Simulation summary

* adsorbate-free m-HfO₂(001), etch step *Hf + *OH + HF(g) → *Hf-F + H2O(g) (HF turning OH into H2O; once the site has reacted with 1 HF), 1.06 nm^2 surface supercell: r²SCAN+rVV10 (remark: the surface is metastable, as it has a lower form) hafnium-fluorine distance in the transition-state geometry, for the bond that forms 2.15 Å, oxygen-hydrogen distance in the transition-state geometry, for the bond that forms 1.23 Å, F-H separation at the saddle point (bond broken in the reaction) 1.15 Å, O–Hf distance at the saddle point, shorter of two bonds broken by the reaction 2.30 Å, O-Hf distance at the transition state, a bond that the reaction breaks, longer of two 2.30 Å, lower bound on the imaginary frequency of the transition state 496 cm⁻¹
* interstitial oxygen atom in a metal–insulator–metal structure of orthorhombic Hf₀.₅Zr₀.₅O₂ and W(001) electrodes, N = 7.5×10¹³ cm⁻², 1.6 Å from the electrode's outermost plane at interface 2: r²SCAN (remark: one site in one model; not checked against measurements) defect formation energy for electrons exchanged with the electrode Fermi level, with respect to O₂ molecules -5.00 eV
* O vacancy with added NH near the interface of amorphous SiO₂ on amorphous InGaZnO₄, d_int = 0.8 Å (in a-InGaZnO₄, from interface #1): r²SCAN (remark: one site in one model; a lower structure may be missing; not checked against measurements) passivation energy relative to N₂ and H₂ molecular reservoirs (negative = exothermic), E_F at midgap of amorphous InGaZnO₄ 0.06 eV, reaction energy of defect + NH₃ → passivated defect + H₂ (negative if exothermic), Fermi level at mid-gap of amorphous InGaZnO₄ 1.05 eV
* decomposition of adsorbed BOC(CH₃)(CHC(CH₃)(O)) to adsorbed acetylacetonate and adsorbed atomic boron on the (10-11) surface of ruthenium, acac: acetylacetonate: optB88-vdW//rev-vdW-DF2 (remark: the same calculation in rev-vdW-DF2 missed its lab check; the barrier may be too low, as DFT didn't follow the whole path) activation energy (E_a) relative to the adsorbed reactant state 1.11 eV
* m-phase Hf₀.₅Zr₀.₅O₂ (P21/c) with a cerium content of 9.38% of all cations, zero external stress, random alloy modelled by one Zr₁₅Hf₁₄Ce₃O₆₄ SQS: HSE06 (remark: not checked against measurements) shortest axis of the pseudocubic unit cell 5.183 Å, second-longest pseudocubic lattice parameter 5.205 Å, long-axis lattice parameter of the pseudocubic cell 5.359 Å
* silicon (100)-(2×1) with a single chlorine on each dimer atom, removal of one surface atom as SiCl(g), 1.18 nm^2 surface supercell: HSE06//r²SCAN+rVV10 (remark: not checked against measurements; an upper bound) E_rem, lowest value among the sites found, any ligands sourced from the surface 6.00 eV
* alpha-quartz SiO2 [P3221], P on Si's site next to interstitial O, charge -1, atom: Si with 5 O at 1.67 to 1.84 Å and 1 P at 2.61 Å, 1.8 Å from the defect: r²SCAN ΔSCF (remark: such values missed their lab check; the frozen core may make Si's shifts 10 to 20% too large) Si 2p core-level shift relative to the perfect crystal -1.49 eV, initial-state component of the silicon 2p XPS chemical shift, referenced to the defect-free host -1.21 eV, final-state term of the Si 2p CLS (referenced to the defect-free bulk) -0.28 eV
* the aqueous reaction H2O2 + Si(SiH3)3(SiH2OH) → H2O + Si(SiH3)3(OSiH2OH), undissociated molecules at 1 mol/L in pure water, no explicit solvent: PBE0-D3(BJ)/SMD//B3LYP-D4 (remark: checked against only a few measurements) reaction Gibbs energy Δ_rG at 25 °C -472.3 kJ mol⁻¹